* alpha-quartz silica in #154, $\mathrm{S_{O}}$–$\mathrm{Al_{Si}}$ complex, charge -1: r2SCAN ⟨q$_{Bader}$⟩ over 2 O atoms at 2.2 Å from the defect centre -1.62 e, O Bader charge (one atom, 2.4 Å from the defect center) -1.62 e, Si Bader charge (one atom, 2.6 Å from the defect center) 3.11 e, Si Bader charge (one atom, 3.1 Å from the defect center) 3.22 e, O Bader charge (one atom, 3.2 Å from the defect center) -1.62 e, O Bader charge (one atom, 3.3 Å from the defect center) -1.62 e